| formula | space group | system | functional | remark | result |
|---|---|---|---|---|---|
| LuWN2 | P-1, no. 2 | (10-1) face | r²SCAN+rVV10 | - | ionisation energy 2.47 eV |
| Ca3MgSe4 | P4/mmm, no. 123 | - | r²SCAN+rVV10 | - | volume 24.5 Å³/atom |
| CoGeS | P21/c, no. 14 | - | r2SCAN | - | volume 14.3 Å³/atom |
| TmBiO3 | R3c | - | DD-r²SCANH | 4f levels left out | computed band gap 4.94 eV |